interstitial H near the interface of Al2SiO5 on GaN(0001), 0.3 Å into the GaN from interface 2, the N face, (000-1), of GaN against Al2SiO5, bonded to 1 N at charge +1, bonded to 1 Si at charge -1 | HSE06 (remark: one site in one model) | total spin magnetization in charge state +1 0.00 μB | H–N bond length, the shortest bond of the H atom, in charge state +1 1.013 angstrom | partial charge of the hydrogen atom from intrinsic atomic orbitals, charge state +1 0.28 e
F-covered α-cristobalite SiO2(101) (4.9 F atoms/nm²), recoil ejection of SiF from the surface, kick 25° from the outward normal at a random open azimuth to the group SiF as a whole, which has 3 Si-O bonds to the surface and whose Si lies 1.45 Å below the highest atom, 1.63 nm² cell at 0 K | HSE06 on r2SCAN geometries (remark: not checked against measurements) | frozen-geometry removal energy E_rem of neutral SiF 16.02 eV
La-for-Hf substitution at the (010)-plane 180° ferroelectric domain wall in o-phase (Pca2_1) Hf0.5Zr0.5O2, tetragonal pattern conserved, polar layers in registry, cation order in alternating planes along c, ε_biax = -1% perpendicular to the polar axis, q = -1, defect at (0, 0, 0) in fractional coordinates of the non-polar parent cell, 53 Å² of wall per defect | PBEsol on r2SCAN+rVV10 geometries (remark: not checked against measurements; uncorrected for its images' field, which can attract the wall) | magnitude of the defect energy difference between the two domains 0.000 eV
bare NiSi (010) substrate (Pnma axes, b < a, c), surface Ni atom (bonded to 4 Si, and to Zr of the adsorbate; level with the adsorbate-free surface's top heavy atom) beside intact adsorbed ZrCp(NMe2)3, adsorbed at an areal density of 0.44/nm² | RPBE ΔSCF on r2SCAN+rVV10 geometries (remark: its lab check passed, but had no case like this; the thin slab distorts; the surface is metastable, as it has a lower form; partly dissociated, with a bond stretched by over 18%; its calibration, in a metal, may not carry over) | Ni 2p3/2 BE (vs. E_F, one-point calibration to experiment) 852.95 eV
4H-SiC, Ga-O pair (Ga_Si–O_i), 4H polytype, charge 0, spin 1/2, on the quasi-cubic site of Si, about Cs symmetry, nucleus: Si with 1 O at 1.65 Å and 3 C at 1.84 to 1.85 Å, 2.63 Å from the atom with the most spin | HSE06 (remark: the isotropic part lacks core polarization) | isotropic ²⁹Si hyperfine parameter A_iso -56.5 MHz | anisotropic ²⁹Si hyperfine constant b (A∥ = a + 2b) -4.08 MHz
tellurobismuthite (Bi2Te3), Ta-on-Bi substitution | r2SCAN+rVV10 with HSE06 band edges (remark: a charge may not be stable; this method missed its lab check on levels) | 0–0 transition energy for hole capture starting from charge state +1 0.59 eV | relaxation energy E_rel (hole capture, initial charge +1) 0.12 eV | free-to-bound emission linewidth at 300 K (hole capture in charge state +1) 0.19 eV
Zn2SnO4 (P4122) with Hf on 6.25% of the Zn sites (1.5×10²¹ cm⁻³), periodic array of neutral dopants, site beside 6 O, at the undoped r2SCAN lattice, site symmetry 2, no spin-orbit coupling | TASK on r2SCAN geometries (remark: the same calculation in HSE06 missed its lab check; another form is close in energy, and other methods may prefer it) | optical bandgap increase with E_F raised rigidly in the undoped host bands to give the same electron count 1.800 eV | optical effective mass for the same electron doping modeled by a rigid Fermi-level shift in the undoped host 0.619 mₑ | unscreened intraband plasma energy ħω_p of the dopant-free host with the Fermi level rigidly shifted to the same electron density 2.62 eV
ordered GeSe0.75S0.25 in P-1, #2, N-on-S substitution, ordered structure, atoms exchanged with the bulk elements | rev-vdW-DF2 with HSE06 band edges (remark: not checked against measurements) | defect formation energy E^f for a mid-gap Fermi level 1.60 eV | favoured charge state with the Fermi energy at the middle of the band gap -1 e